First-principles data

When one additional N atom incorporated in an amorphous Ti35Si22N43 matrix (in one cell, at the most stable site, with nearby atoms Si 1.73, Ti 2.03, Ti 2.06, Ti 2.28, Ti 2.31 Å away) is calculated with DFT-r2SCAN (remark: a learned potential made the glass), the vibrational frequency of N in the fixed host (lowest of three modes) is 402 cm⁻¹, the vibrational frequency of N in the fixed host (middle of three modes) is 470 cm⁻¹ and the vibrational frequency of N in the fixed host (highest of three modes) is 795 cm⁻¹.
When one additional N atom incorporated in an amorphous Ru70Ta30 matrix (in one cell, at the most stable site, with nearby atoms Ru 2.03, Ta 2.06, Ta 2.07, Ta 2.17, Ru 2.24 Å away) is calculated with DFT-r2SCAN (remark: a learned potential made the glass), the vibrational frequency of N in the fixed host (lowest of three modes) is 276 cm⁻¹, the vibrational frequency of N in the fixed host (middle of three modes) is 547 cm⁻¹ and the vibrational frequency of N in the fixed host (highest of three modes) is 627 cm⁻¹.
We ran rev-vdW-DF2 on N in a subsurface interstitial site below the Si-terminated (011) face of RhSi in the MnP structure (cell axes ordered b < a < c, 10.1 atoms/nm² of N (8 per cell), weakest-bound adatom at its most stable site with depth 2.15–4.3 Å, remaining adatoms on the surface) (remark: a whole plane shifted sideways, so it may depend on the slab's size; metastable, as a structure with a displaced host atom lies lower) and found that its vibrational frequency of N in the fixed host (lowest of three modes) is 489 cm⁻¹, its vibrational frequency of N in the fixed host (middle of three modes) is 621 cm⁻¹ and its vibrational frequency of N in the fixed host (highest of three modes) is 665 cm⁻¹.